Simulation summary

| Formula | Space group | Theory | Width of the clear window above the lowest plasmon [eV] | Width of the hyperbolic range of photon energy [eV] | Chroma C* | Lightness L* | Redness a* | Yellowness b* |
|---|---|---|---|---|---|---|---|---|
| Y2GeO2 | I4/mmm | r²SCAN+rVV10 | 0.59 | 1.97 | 65 | 78 | 1 | 65 |
| rubidium hexaboride | Pm-3m | DFT (r2SCAN) | 0.78 | 0.00 | 57 | 31 | 50 | -28 |
| KTa3S6 | P-62m | DFT (r2SCAN) | 1.35 | 0.74 | 9 | 54.1 | 2 | -9 |
| ScHf3N4 | Cmmm | DFT (r2SCAN) | 0.15 | 0.00 | 16 | 97 | -5 | 15 |
| Bi2IrO6 | P4_2/mnm | DFT (r2SCAN) | 0.00 | 0.00 | 12 | 51 | -6 | -10 |
| Li2Sr3Nb4O13 | I4/mmm | DFT (r2SCAN) | 2.30 | 0.36 | 20 | 23 | -3 | -20 |
| KBa2Nb3O9 | P-3m1 | DFT (r2SCAN) | 2.34 | 0.00 | 48 | 21 | 46 | -15 |
| TiNbO4 | Cmmm | DFT (r2SCAN) | 2.04 | 0.09 | 18 | 35 | -3 | -18 |
| BaMgSb2 | I4/mmm | r²SCAN+rVV10 | 0.00 | 1.32 | 15 | 55 | -1 | -15 |
| ScHf2N3 | Immm | DFT (r2SCAN) | 0.26 | 0.00 | 34 | 96 | -11 | 32 |
| Sc5GeTe5 | C2/m | DFT (r2SCAN) | 0.08 | 0.00 | 1 | 69 | -1 | -1 |
| rock-salt scandium monoselenide | - | DFT (r2SCAN) | 0.00 | 0.00 | 70 | 72.8 | 6 | 70 |
| La2Bi2O7 | Fd-3m | DFT (r2SCAN) | 1.41 | 0.00 | 13 | 52 | -12 | 5 |
| Rb3In2Sb2 | Immm | r²SCAN+rVV10 | 0.82 | 0.40 | 6 | 61.4 | 1 | -5 |
| Ta2NbWS8 | Imm2 | DFT (r2SCAN) | 0.82 | 0.21 | 7 | 61 | -2 | -7 |
| MgZr4N5 | I4/m | DFT (r2SCAN) | 0.66 | 0.00 | 50 | 86 | -8 | 50 |